Simulation summary

* gaseous PH2(tBu), name: (tert-butyl)phosphine: ωB97M-V//ωB97X-D3(BJ) energy change of the cation on relaxation from the neutral geometry -0.62 eV
* gaseous BCl2(OEt), name: dichloro(ethoxy)borane: ωB97M-V//ωB97X-D3(BJ) energy change of the cation on relaxation from the neutral geometry -0.60 eV
* gaseous Co2(CO)8, name: dicobalt octacarbonyl: ωB97M-V//ωB97X-D3(BJ) (remark: spin-contaminated) cation relaxation energy (E_rearranged − E_neutral geometry) -0.62 eV, anion energy change on relaxation from the neutral geometry (with rearrangement) -0.68 eV
* gaseous SbBr3, name: antimony tribromide: ωB97M-V//ωB97X-D3(BJ) energy change of the cation on relaxation from the neutral geometry -0.29 eV, anion relaxation energy (E_relaxed − E_neutral geometry) -1.52 eV
* gaseous ZnEt(nPr), name: ethyl(propyl)zinc: ωB97M-V//ωB97X-D3(BJ) energy change of the cation on relaxation from the neutral geometry -0.44 eV
* gaseous Rh(acac)(CO), name: (acetylacetonato)(carbonyl)rhodium: ωB97M-V//ωB97X-D3(BJ) energy change of the cation on relaxation from the neutral geometry -0.22 eV, anion relaxation energy (E_relaxed − E_neutral geometry) -0.47 eV
* gaseous SeEtCl, name: chloro(ethyl)selenium: ωB97M-V//ωB97X-D3(BJ) energy change of the cation on relaxation from the neutral geometry -0.09 eV, anion relaxation energy (E_relaxed − E_neutral geometry) -1.42 eV
* gaseous Mo(CO)(NH3), name: ammine(carbonyl)molybdenum: ωB97M-V//ωB97X-D3(BJ) energy change of the cation on relaxation from the neutral geometry -0.38 eV
* gaseous OsOF, name: fluorooxoosmium: ωB97M-V//ωB97X-D3(BJ) (remark: a ground state's spin is unsure; spin-contaminated) energy change of the cation on relaxation from the neutral geometry -0.09 eV
* gaseous Cu(nacnac)(NH3), name: ammine(N,N'-dimethyl-2,4-pentanediiminato)copper: ωB97M-V//ωB97X-D3(BJ) energy change of the cation on relaxation from the neutral geometry -0.11 eV
* gaseous TiCpF, name: (cyclopentadienyl)fluorotitanium: ωB97M-V//ωB97X-D3(BJ) energy change of the cation on relaxation from the neutral geometry -0.16 eV
* gaseous IrH(CO)4, name: tetracarbonylhydridoiridium: ωB97M-V//ωB97X-D3(BJ) energy change of the cation on relaxation from the neutral geometry -1.07 eV
* gaseous Ta(CF3)F4, name: tetrafluoro(trifluoromethyl)tantalum: ωB97M-V//ωB97X-D3(BJ) energy change of the cation on relaxation from the neutral geometry -2.19 eV, anion relaxation energy (E_relaxed − E_neutral geometry) -1.06 eV
* gaseous CH2I, name: iodomethyl radical: ωB97M-V//ωB97X-D3(BJ) energy change of the cation on relaxation from the neutral geometry -0.11 eV, anion relaxation energy (E_relaxed − E_neutral geometry) -0.63 eV
* gaseous TaF4(OiPr), name: tetrafluoro(isopropoxo)tantalum: ωB97M-V//ωB97X-D3(BJ) energy change of the cation on relaxation from the neutral geometry -1.64 eV
* gaseous Si(NH2)(NMe2)3, name: aminotris(dimethylamino)silane: ωB97M-V//ωB97X-D3(BJ) energy change of the cation on relaxation from the neutral geometry -0.66 eV
* gaseous Co(EtCp)H, name: (ethylcyclopentadienyl)hydridocobalt: ωB97M-V//ωB97X-D3(BJ) (remark: spin-contaminated) cation relaxation energy (E_rearranged − E_neutral geometry) -1.05 eV
* gaseous GeHMeCl2, name: dichloro(methyl)germane: ωB97M-V//ωB97X-D3(BJ) energy change of the cation on relaxation from the neutral geometry -0.48 eV
* gaseous ScHCl2, name: dichlorohydridoscandium: ωB97M-V//ωB97X-D3(BJ) cation relaxation energy (E_rearranged − E_neutral geometry) -1.87 eV, anion relaxation energy (E_relaxed − E_neutral geometry) -0.25 eV
* gaseous V(OMe), name: methoxovanadium: ωB97M-V//ωB97X-D3(BJ) energy change of the cation on relaxation from the neutral geometry -0.23 eV, anion relaxation energy (E_relaxed − E_neutral geometry) -0.03 eV
* gaseous MgEt(NH2), name: amido(ethyl)magnesium: ωB97M-V//ωB97X-D3(BJ) energy change of the cation on relaxation from the neutral geometry -0.49 eV
* gaseous Fe(allyl), name: (allyl)iron: ωB97M-V//ωB97X-D3(BJ) (remark: a ground state's spin is unsure; spin-contaminated) energy change of the cation on relaxation from the neutral geometry -0.19 eV
* gaseous AlCl2(OtBu), name: (tert-butoxo)dichloroaluminium: ωB97M-V//ωB97X-D3(BJ) energy change of the cation on relaxation from the neutral geometry -0.80 eV
* gaseous c-C4H6F2, name: 1,1-difluorocyclobutane: ωB97M-V//ωB97X-D3(BJ) energy change of the cation on relaxation from the neutral geometry -1.12 eV
* gaseous SiMe2(NHSiMe3), name: dimethyl(trimethylsilylamido)silicon: ωB97M-V//ωB97X-D3(BJ) energy change of the cation on relaxation from the neutral geometry -1.23 eV, anion relaxation energy (E_relaxed − E_neutral geometry) -0.78 eV
* gaseous ReO3Cl, name: chlorotrioxorhenium: ωB97M-V//ωB97X-D3(BJ) energy change of the cation on relaxation from the neutral geometry -0.34 eV, anion relaxation energy (E_relaxed − E_neutral geometry) -0.51 eV
* gaseous SeH(SiH3), name: hydrido(silyl)selenium: ωB97M-V//ωB97X-D3(BJ) energy change of the cation on relaxation from the neutral geometry -0.23 eV
* gaseous Sr(allyl)2, name: bis(allyl)strontium: ωB97M-V//ωB97X-D3(BJ) energy change of the cation on relaxation from the neutral geometry -0.62 eV
* gaseous Mo(PF3)4, name: tetrakis(trifluorophosphine)molybdenum: ωB97M-V//ωB97X-D3(BJ) energy change of the cation on relaxation from the neutral geometry -0.76 eV, anion relaxation energy (E_relaxed − E_neutral geometry) -0.37 eV
* gaseous BFBr2, name: dibromofluoroborane: ωB97M-V//ωB97X-D3(BJ) energy change of the cation on relaxation from the neutral geometry -0.35 eV
* gaseous AlMe3(NCMe), name: (acetonitrile)trimethylaluminium: ωB97M-V//ωB97X-D3(BJ) energy change of the cation on relaxation from the neutral geometry -0.95 eV
* gaseous W(CF3)Cl5, name: pentachloro(trifluoromethyl)tungsten: ωB97M-V//ωB97X-D3(BJ) energy change of the cation on relaxation from the neutral geometry -1.19 eV, anion relaxation energy (E_relaxed − E_neutral geometry) -0.44 eV